Within DFT (r2SCAN), MgZn₅S₄Te₂ in Cm, monoclinic is found to have a me* of 0.19 m_0. Cu₂CdZrS₂Se₂ in Fmm2, orthorhombic was studied in DFT (r2SCAN), where its me* equals 0.76 m_0. K₂AcLaTe₄ in P2/m, monoclinic was studied in DFT (r2SCAN) (remark: doubtful), where its me* equals 0.57 m_0. AlGa3S4Te2 in Cm was studied in DFT (PBEsol) (remark: doubtful), where its me* equals 0.36 m_0. ordered Mg₀.₈Zn₀.₂O in C2/m, monoclinic was studied in SG4, where its me* equals 0.32 m_0. Within rVV10, ZrSn₂S₂Se₄ in P3m1, trigonal (remark: doubtful: the gap is so narrow that the bands may be inverted) is found to have a me* of 0.48 m_0. Within optB86b-vdW, MgThBr₆ in C2/m, monoclinic is found to have a me* of 1.48 m_0. Within DFT (r2SCAN), Ca₃SeO₆ in R3̄, rhombohedral (remark: doubtful) is found to have a me* of 0.70 m_0. Within DFT (LDA), CsK₂Nb₃O₉ in P3m1, trigonal is found to have a me* of 1.17 m_0. Within SG4, LiLuPdSn in F4̄3m, cubic is found to have a me* of 0.52 m_0. Within DFT (r2SCAN), B₄NPAs₂ in Pm, monoclinic is found to have a me* of 0.48 m_0. Zn3Ga3Si2TaO14 in P321 was studied in DFT (PBEsol), where its me* equals 0.33 m_0. Within MS0, MgCdZnS₃ in Cm, monoclinic is found to have a me* of 0.23 m_0. KLiPdO₂ in C2/m, monoclinic was studied in DFT (PBEsol), where its me* equals 1.41 m_0. BaSr5SO3Te2 in Cm was studied in DFT (r2SCAN) (remark: doubtful), where its me* equals 0.78 m_0. CsInTe in P3m1, trigonal was studied in DFT (PBEsol), where its me* equals 0.47 m_0.